optB86b-vdW gives YTlSTe (space group R3m) a calculated Eg of 1.0 eV.
TPSS predicts that A15 Ta3Sn has a DOS near EF (about ±0.2 eV) of 1.203 states/eV per atom.
vdW-DF2 predicts that V2O (space group P-3m1) has a volume of 11 Å³ per atom.
r²SCAN gives Si3GeSn2 (space group I-4m2) a lattice constant a of 4.142 Å, a c-axis length of 17.60 Å, a crystal density of 4.337 g/cm³, an average nearest-neighbour interatomic distance of 2.518 Å, a minimum first-shell coordination distance d_min of Sn of 2.576 Å and a maximum distance from Sn to its first-shell neighbors of 2.580 Å.
HSE06 predicts that Sc2NbSiO7 (space group Cm) (using the Sc2NbVO7 cell parameters) (remark: doubtful: a missing or small moment may come from starting with too little spin, or none) has a calculated Eg of 0.0 eV.
HSE06 gives Au2CrO2 (space group P-3m1) (remark: doubtful) a DOS near EF (about ±0.2 eV) of 0.239 states/eV per atom.
LDA gives LaZn2Al2 (space group I4/mmm) a DOS near EF (about ±0.2 eV) of 0.279 states/eV per atom.
HSE12 predicts that Pb4Se3Te (space group Cmmm) has a volume of 31 Å³ per atom.
LAK gives WAl (space group P4/nmm) (using the WSi cell parameters) a DOS near EF (about ±0.2 eV) of 0.410 states/eV per atom and a mean magnitude of the group velocity on the Fermi surface of 4.803 10⁵ m/s.
SCAN+rVV10 predicts that Hf3Te2 (space group I4/mmm) has a DOS near EF (about ±0.2 eV) of 0.478 states/eV per atom.
DD-r²SCANH predicts that Sr2LaTaO6 (space group C2/m) (using the Ba2LaTaO6 cell parameters) has a calculated Eg (direct) of 6.297 eV.
HSE06 predicts that SrAuSi (space group P6_3/mmc) (remark: without LO-TO splitting) has a highest-frequency Γ mode without LO–TO splitting of 287 cm-1.
optB86b-vdW predicts that Sr2PtPd3 (space group R-3m) has a calculated Eg of 0.0 eV.
AM05 predicts that ordered Hg0.4Zn0.6S0.6Se0.4 (space group R3m) has a formation enthalpy of -0.5 eV/atom.
PBEsol gives CrW2Ni9 (space group P-3m1) a volume of 11 Å³ per atom.
r²SCAN predicts that Lu2Ge2O7 (lutetium pyrogermanate) (space group C2/m) has a mean Ge-site bond distance (CN = 4) of 1.748 Å.